1. gas-phase reaction GeMeCl3 → GeCl3 + Me: ωB97M(2)//PBE0-D3(BJ) DH_298 (bond dissociation enthalpy) 339.4 kJ/mol
2. the gas-phase reaction NHI2 → NHI + I: PBE0-D3(BJ) (remark: not checked against measurements) DH_298 (bond dissociation enthalpy) 127.7 kJ/mol, ΔS_rxn at 298 K and 1 bar 128 J/(mol K)